Simulation summary

1. CoCu (P-6m2): PET-OMat-S (machine-learned potential) (remark: without LO-TO splitting) maximum zone-center phonon frequency (no LO-TO splitting) 262 cm-1
2. Hf2CN (P-3m1), neutral N_C, 36-atom supercell: PBEsol density of electronic states g(E) within roughly 0.4 eV on either side of the Fermi level 0.284 states/eV per atom
3. h-magnesia, (10-10) facet, 15.2 Å thick film: PBE conduction band minimum below the vacuum level 2.18 eV; vs experiment: MgO (Fm-3m): electron affinity = 1 eV
4. Co3Cu (Pm-3m): RPBE E_f 0.12 eV/atom
5. β-cristobalite SiO2 (I-42d), (110) surface, 7.1 Å film: PBEsol ionization potential (IP) 8.12 eV; vs experiment: SiO2 (amorphous): ionisation energy = 9.4 eV
6. tetragonal Ba-122 (I4/mmm): PET-OMat-S (machine-learned potential) E_f -0.53 eV/atom
7. CuPt-ordered InAlP2 (R3m), (11-20) surface, 8.1 Å film: HSE06@PBE ionization potential (IP) 5.94 eV
8. 1T-hafnium disulphide, isolated sheet, number of layers: 1: PBE0@PBE calculated direct band gap 3.818 eV